{"formula": "C18H12Cl2N2O4", "sg": "No. 2", "xc": "r²SCAN+rVV10", "theoretical minimum direct band gap [eV]": 1.10}
{"formula": "C14H15AlBCl4NO2", "sg": "No. 2", "xc": "r²SCAN+rVV10", "conduction-band density-of-states effective mass [m_0]": 10, "NC (300 K) [cm⁻³]": 8e+20, "energy separation between the two lowest conduction bands [eV]": 0.11, "hole effective mass [m_0]": 8.4, "DOS effective mass m*_DOS (holes) [m_0]": 5.6, "VB effective density of states at 300 K [cm⁻³]": 3.3e+20}
{"formula": "La3(SeO3)4F", "sg": "No. 186", "xc": "DFT (r2SCAN)", "effective mass of electrons [m_0]": 2.40}
{"formula": "LaTiSbO6", "sg": "No. 33", "xc": "hybrid DFT (HSE06)", "theoretical VBM–CBM gap [eV]": 4.35}
{"formula": "Sc2In4O9", "sg": "P-3c1", "xc": "DFT (r2SCAN)", "effective mass of electrons [m_0]": 0.33}
{"formula": "cesium chromium tin fluoride CsCrSnF6", "sg": "No. 8", "xc": "r²SCAN+U", "VB effective density of states at 300 K [cm⁻³]": 3.9e+20, "splitting between the top valence band and the next same-spin band [eV]": 0.28, "ΔE to VB top of opposite spin [eV]": 0.50}
{"formula": "ordered Mg0.75Zn0.25S", "sg": "No. 215", "xc": "DFT (r2SCAN)", "atomic volume [Å^3/atom]": 21.9}
{"formula": "sodium gold antimonide Na2AuSb", "sg": "No. 63", "xc": "hybrid DFT (HSE06)", "theoretical minimum direct band gap [eV]": 0.72, "theoretical band-gap energy (incl. SOC) [eV]": 0.53, "theoretical smallest direct gap including spin–orbit coupling (SOC) [eV]": 0.61}